Simulation summary

| Formula | Case | Method | Remark | log10[k(250 °C)/s⁻¹] for the adsorbed precursor state reacting |
|---|---|---|---|---|
| amorphous SiO2 with 4.1 OH per nm², carrying the product of O-H* + MoO2Br2 → O-MoO2Br* + HBr | reaction MoO2Br* + H2 → MoHOBr(OH)*, 1.45 nm² cell, gas at 10 Pa | transition-state theory on rev-vdW-DF2//r²SCAN+rVV10 | not checked against measurements; a lower path may exist; one patch of a glass that a learned potential made; the slab has a lower form; with estimated vibrations | -3.7 |
| amorphous Si3N4 with surface densities of 4.3 NH2 and 4.3 NH per nm² | reaction N-[C2H6ClSi]* + Hf(NMe2)4 → N-Hf(NMe2)3* + [C2H6ClSi]NMe2 (Hf(NMe2)4 = tetrakis(dimethylamido)hafnium) at a full inhibitor layer of dichlorodimethylsilane (bound by SiMe2Cl2 + H* → SiC2H6Cl* + HCl; 2.6 per nm²), less one molecule per cell,, 1.16 nm² slab cell, gas phase at 10 Pa | transition-state theory on rev-vdW-DF2//r²SCAN+rVV10 | not checked against measurements; a higher saddle may lie on the way; an unconfirmed saddle; its edge-sharing tetrahedra may be unusually reactive; one patch of a glass that a learned potential made; the slab has a lower form; with estimated vibrations | -19.8 |